Computed values

| Compound | Space group | Method | Bulk elastic modulus [GPa] |
|---|---|---|---|
| cubic In$_4$CuPd$_3$ | Im-3m, no. 229 | r2SCAN | 125 |
| Sr2LaO3 | Immm | r2SCAN | 106 |
| orthorhombic MoRhO$_4$ | Cmmm, no. 65 | r2SCAN+U | 259 |
| orthorhombic PdKRbP$_2$ | Cmc2$_1$, no. 36 | r2SCAN+rVV10 | 47 |